SCAN predicts that BaSb2Te4 (space group #166) has a hole mass (harmonic mean over directions) of 0.220 m_e.
DFT-PBEsol predicts that InAl4Sb5 (space group #160) has a hole mass (harmonic mean over directions) of 0.161 m_e, a shear modulus (Hill average) of 27.08 GPa, a Young's modulus (Hill average) of 69.09 GPa, an elastic constant C11 of 92.13 GPa and an elastic constant C12 of 33.30 GPa.
DFT (r2SCAN) predicts that Li2NbAsO6 (space group #148) has a hole mass (harmonic mean over directions) of 2.049 m_e.
DFT-PBEsol predicts that Ag2ZnF4 (space group I-4) (remark: doubtful) has a hole mass (harmonic mean over directions) of 5.460 m_e.